First-principles data

Task: estimate the PBE result for Hg2ZnS2Se [P3m1, No. 156].
Answer: volume 26 Å³ per atom

Task: estimate the PBE0@PBE result for the (10-10) surface of Rb2SnF6 [P-3m1] (21.4 Å film).
Answer: valence band maximum below the vacuum level 9.7 eV

Measurements on Co (fcc, Fm-3m) find a work function of 5 eV.
Task: estimate the PW91 result for the (111) surface plane of fcc cobalt (d_slab = 8.0 Å).
Answer: E_vac − EF 5.1 eV

Q: What does PBEsol give for a (111) thin film of calcium chloride (approximately 8 Å thick, with I on the outermost Cl sites)?
A: The avg. NN distance rNN is 2.963 Å, the vertical distance between the top and bottom atoms is 7.130 Å and the separation between a replacement atom and the closest atom in the rest of the thin film is 3.178 Å.

Task: estimate the LDA result for the (010) surface of Mg4CdO5 [Immm] (8.6 Å film).
Answer: EA 3.0 eV

Q: What does PET-MAD-S 1.6 (machine-learned potential) give for the (110) surface plane of CsCl-type RuSc (d_slab = 18.2 Å)?
A: The surface energy per unit area is 2.1 J m-2.

Experimentally, SiC (F-43m) has a = 4.358 Å (β).
Task: estimate the PBEsol result for 3C-silicon carbide [F-43m, No. 216].
Answer: a-axis length 4.364 Å

Q: What does LDA give for Ga6P5N [Cm, No. 8]?
A: The calculated E_LUMO − E_HOMO is 0.043 eV.

Task: estimate the PET-MAD-S 1.6 (machine-learned potential) result for a neutral Rh-on-Cu antisite defect (RhCu) (next to 8 Al and 6 Cu) in Al6Cu5Rh [Pmmm, No. 47] (pure-element reservoirs, 24-atom supercell).
Answer: formation enthalpy -2.2 eV

Task: estimate the PBE+D3(BJ) result for a neutral vacancy on the S sublattice (VS) in 1T-titanium(IV) sulfide [P-3m1, No. 164] (27-site supercell, μ_Ti at the Ti-rich limit).
Answer: formation enthalpy 0.2 eV

Task: estimate the PBE result for the (010) surface plane of AlGa2SbAs2 [Imm2, No. 44] (d_slab = 18.8 Å).
Answer: surface energy per unit area 0.5 J m-2

Task: estimate the PBE+D3(BJ) result for hexagonal GaTe [P63/mmc].
Answer: density of electronic states g(E) within roughly 0.2 eV on either side of the Fermi level 0.017 states/eV per atom

Q: What does MACE-MPA-0 (machine-learned potential) give for PbCa2SrO [P4/mmm, No. 123] (remark: doubtful: the cell and its end members may not have kept one structure)?
A: The mixing enthalpy with respect to Pm-3m Sr3PbO and Pm-3m Ca3PbO is 16.31 meV per atom.

Task: estimate the PBEsol result for a nanosheet of SnHf2SO5 (remark: doubtful).
Answer: valence band maximum below the vacuum level 5.8 eV

Q: What does MACE-MPA-0 (machine-learned potential) give for AlIn2Cu3O6 [C2/m, No. 12] (remark: without LO-TO splitting)?
A: The highest optical phonon frequency at Γ is 680 cm^-1.

Q: What does PBEsol give for the (10-10) surface of NiAs-type CrSb [P63/mmc] (6.8 Å film)?
A: The E_vac − EF is 4.8 eV.